{"compound": "Ba2Au4SnBi3", "space_group": "P-4m2, tetragonal", "method": "r2SCAN+rVV10", "L* value": 78, "a* value": 0.00, "CIELAB b* (+ yellow, − blue)": 5, "C*ab": 5}
{"compound": "Hf6SnSb2", "space_group": "P-62m", "method": "r2SCAN", "L* value": 82, "a* value": -6, "CIELAB b* (+ yellow, − blue)": 18, "C*ab": 18}
{"compound": "Y6SbP2Te3", "space_group": "C2/m, monoclinic", "method": "r2SCAN+rVV10", "L* value": 60, "a* value": 2, "CIELAB b* (+ yellow, − blue)": -3, "C*ab": 4}
{"compound": "Sr2Pd2Au15", "space_group": "R-3m, rhombohedral", "method": "r2SCAN", "L* value": 81, "a* value": 1, "CIELAB b* (+ yellow, − blue)": 9, "C*ab": 9}
{"compound": "TaNbZn", "space_group": "Cmmm", "method": "r2SCAN", "L* value": 80, "a* value": 1, "CIELAB b* (+ yellow, − blue)": 0.00, "C*ab": 1}
{"compound": "AgZn5Al6", "space_group": "Cmmm, orthorhombic", "method": "r2SCAN", "L* value": 90, "a* value": 2, "CIELAB b* (+ yellow, − blue)": -5, "C*ab": 5}
{"compound": "ScNi6Si4", "space_group": "P-6m2, hexagonal", "method": "r2SCAN", "L* value": 75, "a* value": 0.00, "CIELAB b* (+ yellow, − blue)": 5, "C*ab": 5}
{"compound": "Sc3Mg2Ag4", "space_group": "P-3m1, trigonal", "method": "r2SCAN", "L* value": 76, "a* value": 5, "CIELAB b* (+ yellow, − blue)": 3, "C*ab": 6}
{"compound": "SrRh6SiBi3", "space_group": "P-6m2, hexagonal", "method": "r2SCAN", "L* value": 79, "a* value": 0.00, "CIELAB b* (+ yellow, − blue)": 0.00, "C*ab": 1}
{"compound": "SrCa2Pd2Pt7", "space_group": "R-3m, rhombohedral", "method": "r2SCAN", "L* value": 84, "a* value": -2, "CIELAB b* (+ yellow, − blue)": 6, "C*ab": 7}
{"compound": "Zr3Pt", "space_group": "Cmcm, orthorhombic", "method": "r2SCAN", "L* value": 82, "a* value": 0.00, "CIELAB b* (+ yellow, − blue)": 2, "C*ab": 2}
{"compound": "CaLaSb4", "space_group": "Cmmm, orthorhombic", "method": "r2SCAN+rVV10", "L* value": 80, "a* value": 0.00, "CIELAB b* (+ yellow, − blue)": 8, "C*ab": 8}
{"compound": "LaNi4In", "space_group": "Cmmm", "method": "r2SCAN", "L* value": 82, "a* value": 1, "CIELAB b* (+ yellow, − blue)": 7, "C*ab": 8}
{"compound": "Hf3Zr3GeSb2", "space_group": "P-62m, hexagonal", "method": "r2SCAN", "L* value": 80, "a* value": -2, "CIELAB b* (+ yellow, − blue)": 20, "C*ab": 20}
{"compound": "YCu3Au2", "space_group": "P6/mmm, hexagonal", "method": "r2SCAN", "L* value": 80, "a* value": 0.00, "CIELAB b* (+ yellow, − blue)": 9, "C*ab": 9}
{"compound": "Sc3Pd3Zn2", "space_group": "P63/mcm", "method": "r2SCAN", "L* value": 80, "a* value": 1, "CIELAB b* (+ yellow, − blue)": 14, "C*ab": 14}